Within PBE, titanium dioxide (P4_2/nmc) (in the HfO2 lattice) is found to have a softest optical mode frequency at q = 0 (negative if unstable) of -155.2 1/cm.

lead scandium tantalate (P4/mmm) (P = 8 GPa) was studied in r2SCAN (remark: doubtful), where its me* equals 0.46 m_0.

BaCaNb2O6 (P4/mmm) (-4.5% biaxial strain in the (001) plane) was studied in r2SCAN+rVV10, where its theoretical band-gap energy equals 0.0 eV.

Hg4KAs3 (P4/mmm) was studied in PET-OMat-S (machine-learned potential) (remark: doubtful: it relaxed to a cell whose proportions differ from the given one's by over 8%), where its volume equals 27 Å^3/atom.

Within r2SCAN, Co3Cu3Sb2 (P-4m2) is found to have a magnetic moment per atom of 0.5 μB/atom.

GaAlAs2 (R3m) (-2.4% biaxial strain in the (0001) plane) was studied in MACE-MPA-0 (machine-learned potential), where its volume equals 23 Å^3/atom.

Within PBE, cadmium sulfide (P6_3mc) is found to have an elastic stiffness c33 of 87.21 GPa, an elastic stiffness c44 of 15.10 GPa, a Poisson's ratio (Hill) of 0.352, an isotropic aggregate VP of 4.080 km/s, a speed of sound (shear waves, polycrystal) of 1.948 km/s and a Debye characteristic temperature from elastic data of 220.1 K. When CdS (hexagonal, P63mc) is measured, the Poisson's ratio is 0.38 (293 K, polycrystal average from single-crystal data). When CdS (hexagonal, class 6mm, P63mc) is measured, the transverse speed of sound is 1800 m/s, or 1.8 km/s (piezoelectrically stiffened shear mode v4D). When CdS (hexagonal, point group 6mm, P63mc) is measured, the longitudinal speed of sound is 4500 m/s (single crystal, extensional mode). When CdS (wurtzite, P63mc) is measured, the Debye temperature is 215 K (calorimetric, low-temperature limit).

Within r2SCAN, Cd4S2SeTe (P3m1) is found to have a theoretical direct band gap of 0.366 eV.